trigonal Mg2Zn4SSe5 [P3m1] was studied in r2SCAN+rVV10, where its formation enthalpy equals -1.04 eV per atom.

Within SevenNet-0 (machine-learned potential), monoclinic In3AlO6 [Cm] is found to have a formation enthalpy of -1.83 eV per atom.

Within MACE-MPA-0 (machine-learned potential), rhombohedral CdZnSnGeO6 [R3] is found to have a formation enthalpy of -1.62 eV per atom.

Experimentally, Ge3N4 (phase not stated) has a formation enthalpy of -67 kJ/mol (298 K). Within LAK, beta-Ge3N4 [P63/m] (remark: doubtful: it includes the strain energy of another functional's geometry) is found to have a formation enthalpy of -0.16 eV per atom.

Within PBE, HfTiGe2Si2 [F222] (remark: doubtful: it includes the strain energy of another functional's geometry) is found to have a formation enthalpy of -0.44 eV per atom.

triclinic WSnTe2Se2 [P-1] was studied in PET-OMAD-S (machine-learned potential), where its formation enthalpy equals -0.13 eV per atom.

Cs2PdI2Br4 [I4/mmm] was studied in PBEsol, where its formation enthalpy equals -1.14 eV per atom.

tetragonal Au8PbGe3 [P-4m2] was studied in SevenNet-l3i5 (machine-learned potential), where its formation enthalpy equals 0.09 eV per atom.

Experiment gives TaSi2 (P6422) a formation enthalpy of -28.5 kcal/mol (hexagonal, 298 K). Within r2SCAN+rVV10, hexagonal tantalum disilicide (remark: doubtful: it includes the strain energy of another functional's geometry) is found to have a formation enthalpy of -0.48 eV per atom.

YInAl2O6 [R3] was studied in MACE-MPA-0 (machine-learned potential), where its formation enthalpy equals -2.80 eV per atom.

A 2D form of GeP (germanium phosphide) was studied in PET-OMAD-S (machine-learned potential), where its formation enthalpy equals 0.01 eV per atom.

Experiment gives FeSe (P4/nmm) a formation enthalpy of -69 kJ/mol (298 K). tetragonal FeSe (iron(II) selenide) [P4/nmm] was studied in PET-OMat-S (machine-learned potential) (remark: doubtful: it includes the strain energy of another functional's geometry), where its formation enthalpy equals -0.27 eV per atom.

Lu3Sc5Te [P-62m] was studied in PBEsol (remark: doubtful: it includes the strain energy of another functional's geometry), where its formation enthalpy equals -0.28 eV per atom.

orthorhombic BaSrPb2O6 [Imm2] was studied in r2SCAN, where its formation enthalpy equals -1.95 eV per atom.

Within PBEsol, orthorhombic HfWO5 [Pmc21] is found to have a formation enthalpy of -2.66 eV per atom.

monoclinic CsH2AsO4 (cesium dihydrogen arsenate) [P21/m] was studied in PBE, where its formation enthalpy equals -1.37 eV per atom.

Mg3SbAs [C2/m] was studied in PBE+D3(BJ), where its formation enthalpy equals -0.44 eV per atom.

Within LDA, TiPtSSe3 [C2/m] (remark: doubtful: it includes the strain energy of another functional's geometry) is found to have a formation enthalpy of -0.77 eV per atom.

Within PBEsol, Rb2Au2ICl5 [P1] is found to have a formation enthalpy of -1.03 eV per atom.

orthorhombic YCo4Ni [Cmmm] was studied in MACE-MPA-0 (machine-learned potential), where its formation enthalpy equals -0.13 eV per atom.

Within r2SCAN, trigonal CSi3 [P3] (remark: doubtful: it includes the strain energy of another functional's geometry) is found to have a formation enthalpy of 0.17 eV per atom.

Within r2SCAN, rhombohedral CdZrO3 (cadmium zirconate) [R3c] (remark: doubtful: it includes the strain energy of another functional's geometry) is found to have a formation enthalpy of -2.75 eV per atom.

indite (iron indium sulfide) was studied in PBEsol (remark: doubtful: it includes the strain energy of another functional's geometry), where its formation enthalpy equals -0.47 eV per atom.

Within LDA, monoclinic Mg2SnSiO6 [Cc] (remark: doubtful: it includes the strain energy of another functional's geometry) is found to have a formation enthalpy of -2.66 eV per atom.

Within revPBE+D3(BJ), In4AlGa3S2Se6 [P3m1] (remark: doubtful: it includes the strain energy of another functional's geometry) is found to have a formation enthalpy of -0.52 eV per atom.

monoclinic KTiZrSnO6 [Cm] was studied in LDA (remark: doubtful: it includes the strain energy of another functional's geometry), where its formation enthalpy equals -2.58 eV per atom.

Within LDA, ZrGaH3 [Cmcm] (remark: doubtful: it includes the strain energy of another functional's geometry) is found to have a formation enthalpy of -0.40 eV per atom.

CsCl-type MgPd [Pm-3m] was studied in PBEsol, where its formation enthalpy equals -0.71 eV per atom.

As measured, HfSi (Pnma) has a formation enthalpy of -142 kJ/mol (298 K). Within r2SCAN, FeB-type hafnium monosilicide (remark: doubtful: it includes the strain energy of another functional's geometry) is found to have a formation enthalpy of -0.86 eV per atom.

monoclinic LaScSi2O7 [C2] was studied in PBE, where its formation enthalpy equals -3.19 eV per atom.

Within r2SCAN, orthorhombic Hf3Zr3Si2O16 [F222] is found to have a formation enthalpy of -3.62 eV per atom.

monoclinic CdBiS2I [C2/m] was studied in MACE-MPA-0 (machine-learned potential), where its formation enthalpy equals -0.52 eV per atom.